First-principles data

Crystal  Case  Theory  Remark  Core-level B 1s binding energy (from the vacuum level of the adsorbate-free surface, calibrated to one measured line) [eV]
(111)-oriented silicon with its outermost atoms capped 1:1 by CH3  B atom (in BF2; bonded to 2 F, and to C of the surface) of reacted BF3 (split into CH3BF2 (with CH3 from the slab, with no bond to the surface) and F (on Si)), coverage 0.87 × 10¹⁴ cm⁻²  HSE06 ΔSCF on r2SCAN+rVV10 geometries  its lab check passed, but had no case like this; other products may be lower; less sure, as electrons probably drifted into a level that the hole pulls down  198.14